r²SCAN predicts that an In atom (bonded to 6 O; 2.91 Å from the defect) at interstitial H (charge +1; as a hydroxyl; nearest metals Zn at 2.4 Å, In at 2.6 Å, Ga at 2.6 Å, In at 2.8 Å and In at 2.9 Å) in amorphous InGaZnO4 (cooled at 270 K/ps) (remark: such values missed their lab check, which had only other elements; a learned potential made the glass) has an indium-115 quadrupolar coupling C_Q of -163 MHz and an asymmetry parameter η of the electric field gradient tensor of 0.52.